rhombohedral nickel orthovanadate [R-3m], ion: Cu, by: interstitial, directions: 1; r²SCAN+U (on a learned potential's structures, which DFT didn't relax again where its forces were small, with any size correction from that potential's own relaxations); interstitial Cu migration barrier along the lowest-energy path 3.27 eV